Task: estimate the TPSSh result for ordered In0.5Al0.5Sb (space group P-4m2) (+2% biaxial strain in the (001) plane, other dimensions held).
Answer: computed E_gap 0.9 eV

Task: estimate the r2SCAN result for Y2VAsO8 (space group I-4m2).
Answer: formation energy from the elements -3.0 eV per atom

Q: What does r2SCAN give for KAlO2 (potassium aluminate) (space group P-3m1) (remark: without LO-TO splitting)?
A: The highest phonon wavenumber at q = 0 (without LO–TO splitting) is 652 cm^-1.

Task: estimate the MACE-MPA-0 (machine-learned potential) result for Ta2MoCN2 (space group Pm) (remark: doubtful: it relaxed to a cell whose proportions differ from the given one's by over 8%).
Answer: atomic volume 11 Å3/atom

Task: estimate the PBEsol result for MgLa2GeO6 (space group R-3) (remark: without LO-TO splitting).
Answer: highest phonon wavenumber at q = 0 (without LO–TO splitting) 706 cm^-1

Q: What does PET-OMAD-S (machine-learned potential) give for Rb2HfClBr5 (space group I4mm)?
A: The formation energy from the elements is -1.8 eV per atom.

Task: estimate the r2SCAN-L result for Pb3Se4 (space group Pbam).
Answer: formation energy from the elements -0.4 eV per atom

Task: estimate the r2SCAN result for MnCoPtNi (space group Pmmm) (+1.5% biaxial strain in the (001) plane, other dimensions held).
Answer: computed E_gap 0.0 eV

Task: estimate the PBEsol result for Nb3MoCN2 (space group Immm).
Answer: lowest optical phonon frequency at Γ (imaginary shown as negative) 131.7 cm^-1, e-ph coupling constant 0.780 and mean free path of electrons at 300 K 3.959 nm

Task: estimate the PBEsol result for ZnSn4SeTe4 (space group I4mm).
Answer: lowest optical phonon frequency at Γ (imaginary shown as negative) -79.91 cm^-1

Q: What does r2SCAN give for MgPb3Sn2Se6 (space group P3m1) (+1.8% shear strain between [11-20] and [1-100])?
A: The computed minimum direct energy gap is 0.296 eV.

Task: estimate the HSE06 result for 4H-zinc sulfide.
Answer: computed minimum direct energy gap 3.325 eV
Experiment gives it a band gap of 3.85 eV (4H).

Q: What does PBEsol give for W7Ge (space group Pm-3) (on the lattice of V7Ge)?
A: The density of states N(E) averaged over approximately EF ± 0.2 eV is 0.573 states/eV per atom.

Task: estimate the PBEsol result for ordered Ti0.2Zr0.8 (space group I4/m).
Answer: ab-plane ρ × λ 8.185 10⁻¹⁶ Ω m², ρ0 × λ (∥ c) 8.149 10⁻¹⁶ Ω m², Voigt-Reuss-Hill Poisson ratio ν_VRH 0.353, polycrystalline P-wave velocity 4.661 km/s, vt (polycrystal) 2.221 km/s and ΘD (elastic) 269.1 K

Q: What does r2SCAN give for V3Mo2 (space group R-3m) (-2.25% uniaxial strain along [0001])?
A: The density of states N(E) averaged over approximately EF ± 0.2 eV is 0.955 states/eV per atom, the ΔE vs. the undeformed cell is 3.258 meV atom⁻¹ and the σ_uniaxial (tensile > 0) is -2.477 GPa.

Q: What does DSH give for BeCdZn2S4 (space group R3m) (-3% biaxial strain in the (0001) plane)?
A: The computed E_gap is 3.1 eV.

Task: estimate the SOGGA result for CuAl (space group Pmma) (on the lattice of AgAl).
Answer: computed E_gap 0.0 eV
Measurements on unstrained CuAl (C2/m) find a band gap of 0 eV (metallic, no gap).

Task: estimate the r2SCAN result for SrSnWO6 (space group P312).
Answer: lowest optical phonon frequency at Γ (imaginary shown as negative) 75.62 cm^-1, ⟨ε∞⟩ 3.850, direction-averaged n(0) 1.962 and Δn (ne − no) -0.295

Q: What does PET-OMat-S (machine-learned potential) give for LaCd2 (space group Fd-3m)?
A: The Voigt–Reuss–Hill shear modulus is 17.74 GPa, the polycrystalline Young's modulus (Hill) is 47.62 GPa, the single-crystal elastic constant C11 is 81.62 GPa, the single-crystal elastic constant C12 is 34.48 GPa, the single-crystal elastic constant C44 is 14.66 GPa and the Voigt-Reuss-Hill Poisson ratio ν_VRH is 0.342.

Task: estimate the r2SCAN result for Mg3Se2Te (space group Imm2).
Answer: lowest optical phonon frequency at Γ (imaginary shown as negative) 62.96 cm^-1

Q: What does AM05 give for Ta2GeSi3 (space group P4/nmm)?
A: The density of states N(E) averaged over approximately EF ± 0.4 eV is 0.283 states/eV per atom.

Task: estimate the PET-OMat-S (machine-learned potential) result for LiHfIrSn (space group F-43m).
Answer: Voigt–Reuss–Hill shear modulus 73.46 GPa, polycrystalline Young's modulus (Hill) 188.4 GPa, single-crystal elastic constant C11 207.2 GPa, single-crystal elastic constant C12 112.8 GPa, single-crystal elastic constant C44 98.85 GPa and Voigt-Reuss-Hill Poisson ratio ν_VRH 0.282

Task: estimate the MS0 result for ordered Sn0.25Si0.75 (space group P-3m1) (+3% uniaxial strain along [0001]).
Answer: ΔE vs. the undeformed cell 11.13 meV atom⁻¹ and σ_uniaxial (tensile > 0) 5.091 GPa

Q: What does PBEsol give for Hg4ZnS5 (space group R3m)?
A: The atomic volume is 24 Å3/atom.